Calculated properties

ZrRhSi (Pnma, no. 62) was studied in r2SCAN, where its volume equals 16.0 Å³ per atom.